{"compound": "Nb2TiVO8", "space_group": "Imm2", "system": "S substituting for O (site 1 of 4), 1 in 24", "method": "HSE06", "remark": "doubtful: it includes the strain energy of another functional's geometry", "substitution energy E_sub [eV]": 3.97}
{"compound": "I2 La2 Sn1", "space_group": "#166", "system": "strontium at the lanthanum position, on 1 of 14 sublattice sites", "method": "vdW-DF-cx", "remark": "doubtful: it includes the strain energy of another functional's geometry", "substitution energy E_sub [eV]": 0.16}
{"compound": "Bi1 Co1 La3", "space_group": "#166", "system": "aluminum at the cobalt position, on 1 of 7 sublattice sites", "method": "r2SCAN", "substitution energy E_sub [eV]": 1.82}
{"compound": "L12 VIr3", "system": "gold at the vanadium position, on 1 of 8 sublattice sites", "method": "r2SCAN+rVV10", "substitution energy E_sub [eV]": 3.56}
{"compound": "ordered Zr0.5Ti0.5Se0.5Te1.5", "space_group": "#6", "system": "indium at the titanium position, on 1 of 4 sublattice sites", "method": "r2SCAN+D3(BJ)", "substitution energy E_sub [eV]": 2.20}
{"compound": "Ca1 Ge1 Ni1", "space_group": "#129", "system": "gallium at the germanium position, on 1 of 8 sublattice sites", "method": "optB88-vdW", "remark": "doubtful: it includes the strain energy of another functional's geometry", "substitution energy E_sub [eV]": 0.29}
{"compound": "Cu2 Hg1 S1 Se3 Sn1", "space_group": "#8", "system": "bismuth at the selenium position (site 1 of 2), on 1 of 12 sublattice sites", "method": "r2SCAN", "substitution energy E_sub [eV]": 1.41}
{"compound": "TiPtS3Se", "space_group": "P3m1", "system": "P substituting for S (site 3 of 3), 1 in 12", "method": "r2SCAN+D3(BJ)-ATM", "substitution energy E_sub [eV]": 2.10}